Simulation summary

At the HSE06 level, cubic CSe$_2$ in No. 205 (at a pressure of 2 GPa) shows a computed band gap of 2.78 eV.
At the OFR2 level, tetragonal CaAg$_2$Si$_2$ in No. 139 (+1.2% biaxial strain parallel to (100)) shows a density of states within about 0.2 eV of the Fermi level of 0.289 states/eV per atom.